Computed values

With r2SCAN on HSE06 geometries, we obtain for In on Hf's site next to Ta on Hf's site in monoclinic HfO2 [P21/c] (charge +1, spin 1/2, about C1 symmetry) a total net spin on hafnium atoms of -0.04 electrons, a total net spin on indium atoms of 0.00 electrons, a total net spin on oxygen atoms of 1.05 electrons and a total net spin on tantalum atoms of 0.00 electrons.